{"compound": "NiAu7", "space_group": "No. 225", "method": "PET-OMat-S (machine-learned potential)", "lowest zone-center optical phonon frequency (negative if imaginary) [1/cm]": 32.67}
{"compound": "Zn2BiBr", "space_group": "No. 156", "method": "LDA", "lowest zone-center optical phonon frequency (negative if imaginary) [1/cm]": 22.04}